When neutral antisite Si on the Ge sublattice (Si$_{\mathrm{Ge}}$) (site 1 of 2) in ordered Ge$_{2.5}$Si$_{0.5}$N$_4$ [I$\bar{4}$] (pure-element reservoirs, 28-atom supercell) is calculated with PET-OMat-S (machine-learned potential), the defect formation energy is -2.31 eV.